{"compound": "reaction H2* → 2 H* on Mo/N-terminated β-Mo2N(001)", "method": "harmonic transition-state theory on rev-vdW-DF2", "remark": "this method missed its lab check on barriers", "log10(kf/s⁻¹) at 200 °C": 12.2, "log10(kf/s⁻¹) at 300 °C": 12.4, "log10(kf/s⁻¹) at 400 °C": 12.6, "lg(k_rev/s⁻¹) at 300 °C, site-normalised, unit coverages": 7.8, "log10 of the reaction probability per incident gas molecule at 300 °C": 0.0}
{"compound": "SiClOCH(CH₂N(CH₃)₂)(CH₃)* → dmap* + SiCl* on Si-terminated NiSi₂(111)", "system": "dmap: 1-dimethylamino-2-propoxide", "method": "harmonic transition-state theory on RPBE//rev-vdW-DF2", "log10(kf/s⁻¹) at 200 °C": 11.4, "log10(kf/s⁻¹) at 300 °C": 11.7, "log10(kf/s⁻¹) at 400 °C": 11.9, "lg(k_rev/s⁻¹) at 300 °C, site-normalised, unit coverages": 7.3}
{"compound": "cyclo[CH₂CH₂CH₂CH₂CH₂]* ⟶ cyclo[CH₂CH₂CH₂CH₂CH]* + H* on Al₃Ti(110) with Al termination", "method": "harmonic transition-state theory on rev-vdW-DF2", "remark": "this method missed its lab check on barriers", "log10(kf/s⁻¹) at 200 °C": -2.4, "log10(kf/s⁻¹) at 300 °C": 0.1, "log10(kf/s⁻¹) at 400 °C": 1.9, "lg(k_rev/s⁻¹) at 300 °C, site-normalised, unit coverages": 4.8, "log10 of the reaction probability per incident gas molecule at 300 °C": -12.4}
{"compound": "reaction CH3OH* → CH3* + OH* on Rh(111) precovered with 1.9 acac per nm²", "system": "1.57 nm² cell, acac: acetylacetonate", "method": "harmonic transition-state theory on optB88-vdW//rev-vdW-DF2", "remark": "the same calculation in rev-vdW-DF2 missed its lab check on clean surfaces' barriers", "log10(kf/s⁻¹) at 200 °C": -5.6, "log10(kf/s⁻¹) at 300 °C": -2.3, "log10(kf/s⁻¹) at 400 °C": 0.0, "lg(k_rev/s⁻¹) at 300 °C, site-normalised, unit coverages": -3.3, "common logarithm of the reaction probability per surface collision from the gas phase at 300 °C, layer blocking not included": -10.6}
{"compound": "CH₃NCH(O)O* dissociation to CH₃NCHO* + O* at the (111) surface of copper", "method": "harmonic transition-state theory on RPBE//rev-vdW-DF2", "log10(kf/s⁻¹) at 200 °C": 11.7, "log10(kf/s⁻¹) at 300 °C": 11.9, "log10(kf/s⁻¹) at 400 °C": 12.1, "lg(k_rev/s⁻¹) at 300 °C, site-normalised, unit coverages": -1.1}
{"compound": "the reaction SiH2N(CH3)2* → N(CH3)2* + SiH2* on Ni/Si-terminated NiSi(111)", "method": "harmonic transition-state theory on rev-vdW-DF2", "remark": "this method missed its lab check on barriers", "log10(kf/s⁻¹) at 200 °C": 6.8, "log10(kf/s⁻¹) at 300 °C": 7.9, "log10(kf/s⁻¹) at 400 °C": 8.7, "lg(k_rev/s⁻¹) at 300 °C, site-normalised, unit coverages": 6.7}
{"compound": "reaction Al(C2H5)2(hfac)* → Al(C2H5)(hfac)* + C2H5* on Al-terminated θ-CuAl2(001)", "system": "hfac: hexafluoroacetylacetonate", "method": "harmonic transition-state theory on r²SCAN+rVV10//rev-vdW-DF2", "remark": "the same calculation in rev-vdW-DF2 missed its lab check on barriers; the barrier may be too low, as DFT didn't follow the whole path", "log10(kf/s⁻¹) at 200 °C": 7.8, "log10(kf/s⁻¹) at 300 °C": 8.7, "log10(kf/s⁻¹) at 400 °C": 9.3, "lg(k_rev/s⁻¹) at 300 °C, site-normalised, unit coverages": 4.4, "log10 of the reaction probability per incident gas molecule at 300 °C": 0.0}
{"compound": "elementary step MoO₂(C₂H₅)F* + * → MoO₂F* + C₂H₅* on Mo(110)", "method": "harmonic transition-state theory on rev-vdW-DF2", "remark": "this method missed its lab check on barriers", "log10(kf/s⁻¹) at 200 °C": 8.7, "log10(kf/s⁻¹) at 300 °C": 9.4, "log10(kf/s⁻¹) at 400 °C": 9.8, "lg(k_rev/s⁻¹) at 300 °C, site-normalised, unit coverages": 4.6}
{"compound": "splitting of adsorbed SiHN(C(CH₃)(NCH₃))(CH₃) into surface-bound SiH and N,N'-dimethylacetamidinate fragments on the (10-15) face of ruthenium", "system": "Me-amd: N,N'-dimethylacetamidinate", "method": "harmonic transition-state theory on RPBE//rev-vdW-DF2", "remark": "a lower path, on which other bonds change too, may exist", "log10(kf/s⁻¹) at 200 °C": 5.0, "log10(kf/s⁻¹) at 300 °C": 6.5, "log10(kf/s⁻¹) at 400 °C": 7.6, "lg(k_rev/s⁻¹) at 300 °C, site-normalised, unit coverages": -3.4}
{"compound": "CH₃N* → CH₂N* + H* on the Si-terminated tetragonal WSi₂(112) surface", "method": "harmonic transition-state theory on optB88-vdW//rev-vdW-DF2", "remark": "the same calculation in rev-vdW-DF2 missed its lab check on barriers; the surface itself rearranges", "log10(kf/s⁻¹) at 200 °C": -0.3, "log10(kf/s⁻¹) at 300 °C": 2.1, "log10(kf/s⁻¹) at 400 °C": 3.7, "lg(k_rev/s⁻¹) at 300 °C, site-normalised, unit coverages": 1.8}
{"compound": "bond cleavage in H₂* to give 2 H* at the tetragonal MoSi₂(112) surface terminated by Si atoms", "method": "harmonic transition-state theory on rev-vdW-DF2", "remark": "this method missed its lab check on barriers", "log10(kf/s⁻¹) at 200 °C": 3.1, "log10(kf/s⁻¹) at 300 °C": 4.2, "log10(kf/s⁻¹) at 400 °C": 4.9, "lg(k_rev/s⁻¹) at 300 °C, site-normalised, unit coverages": -0.9, "log10 of the reaction probability per incident gas molecule at 300 °C": -7.2}
{"compound": "reaction Ir(EtCp)(cod)* + O* → Ir(cyclo[CCH2CH2CHCHCH2CH2CH])(EtCp)* + OH* on Ir(111)", "system": "cod: 1,5-cyclooctadiene", "method": "harmonic transition-state theory on rev-vdW-DF2", "remark": "this method missed its lab check on barriers; a lower path, on which other bonds change too, may exist", "log10 of the forward rate constant in s⁻¹ at 200 °C, per site at unit coverages": 4.1, "log10 of the forward rate constant in s⁻¹ at 300 °C, per site at unit coverages": 5.6, "log10 of the forward rate constant in s⁻¹ at 400 °C, per site at unit coverages": 6.7, "lg(k_rev/s⁻¹) at 300 °C, site-normalised, unit coverages": -13.9}
{"compound": "the reaction HF* → F* + H* on Al/Ni-terminated NiAl(110)", "method": "harmonic transition-state theory on RPBE//rev-vdW-DF2", "log10(kf/s⁻¹) at 200 °C": 10.5, "log10(kf/s⁻¹) at 300 °C": 10.7, "log10(kf/s⁻¹) at 400 °C": 10.9, "lg(k_rev/s⁻¹) at 300 °C, site-normalised, unit coverages": 3.0, "log10 of the reaction probability per incident gas molecule at 300 °C": -3.2}
{"compound": "the reaction COOH* → CO2* + H* on W(110)", "method": "harmonic transition-state theory on RPBE//rev-vdW-DF2", "log10(kf/s⁻¹) at 200 °C": 5.5, "log10(kf/s⁻¹) at 300 °C": 6.7, "log10(kf/s⁻¹) at 400 °C": 7.6, "lg(k_rev/s⁻¹) at 300 °C, site-normalised, unit coverages": -0.2}
{"compound": "the reaction CH* → C* + H* on Si/Ti-terminated C54-TiSi2(131) (axes a < b < c)", "method": "harmonic transition-state theory on optB88-vdW//rev-vdW-DF2", "remark": "the same calculation in rev-vdW-DF2 missed its lab check on barriers", "log10(kf/s⁻¹) at 200 °C": -2.8, "log10(kf/s⁻¹) at 300 °C": 0.0, "log10(kf/s⁻¹) at 400 °C": 1.9}
{"compound": "reaction H2* → 2 H* on Al-terminated RuAl(100) precovered with 1.9 tmm per nm²", "system": "1.07 nm² cell, tmm: trimethylenemethane", "method": "harmonic transition-state theory on r²SCAN+rVV10//rev-vdW-DF2", "remark": "the same calculation in rev-vdW-DF2 missed its lab check on clean surfaces' barriers", "log10(kf/s⁻¹) at 200 °C": 2.7, "log10(kf/s⁻¹) at 300 °C": 3.9, "log10(kf/s⁻¹) at 400 °C": 4.8, "lg(k_rev/s⁻¹) at 300 °C, site-normalised, unit coverages": 5.1, "common logarithm of the reaction probability per surface collision from the gas phase at 300 °C, layer blocking not included": -7.8}
{"compound": "the reaction SiI3N(CH3)2* → N(CH3)2* + SiI3* on Si-terminated TaSi2(10-12)", "method": "harmonic transition-state theory on rev-vdW-DF2", "remark": "this method missed its lab check on barriers; only an estimate, as no saddle converged; further bonds break past the saddle", "log10(kf/s⁻¹) at 200 °C": 11.4, "log10(kf/s⁻¹) at 300 °C": 11.5, "log10(kf/s⁻¹) at 400 °C": 11.6, "lg(k_rev/s⁻¹) at 300 °C, site-normalised, unit coverages": 0.0, "log10 of the reaction probability per incident gas molecule at 300 °C": -0.1}
{"compound": "the reaction AlH3(N(CH3)3)* → AlH2(N(CH3)3)* + H* on Al/Sc-terminated Al3Sc(111) precovered with 16.4 Al per nm²", "system": "1.16 nm² cell", "method": "harmonic transition-state theory on r²SCAN+rVV10//rev-vdW-DF2", "remark": "the same calculation in rev-vdW-DF2 missed its lab check on clean surfaces' barriers; the surface itself rearranges; the barrier may be too high, as the path starts above the reactants' lowest state; may be too fast, as any rise to the separated fragments isn't counted", "log10(kf/s⁻¹) at 200 °C": 8.0, "log10(kf/s⁻¹) at 300 °C": 8.8, "log10(kf/s⁻¹) at 400 °C": 9.4}
{"compound": "the reaction MoBr3* → MoBr2* + Br* on Si-terminated Mo3Si(110)", "method": "harmonic transition-state theory on RPBE//rev-vdW-DF2", "log10(kf/s⁻¹) at 200 °C": 11.2, "log10(kf/s⁻¹) at 300 °C": 11.4, "log10(kf/s⁻¹) at 400 °C": 11.6, "lg(k_rev/s⁻¹) at 300 °C, site-normalised, unit coverages": 10.5}